formula & symmetry & theory & lowest ω_opt(Γ) (< 0 if imaginary) [cm^-1] \\
\hline
intermetallic Ca4Pd4AlCd & Pmmm & PET-OMat-S (machine-learned potential) & 51.04 \\